{"formula": "Y6RhS4", "sg": "Cmcm", "xc": "r²SCAN", "logarithmic volume derivative of the magnetic moment": 1.09, "bulk modulus [GPa]": 85.2}
{"formula": "Y2Rh2Si3", "sg": "Cmcm", "xc": "r²SCAN", "mean atomic volume [Å^3/atom]": 17.5}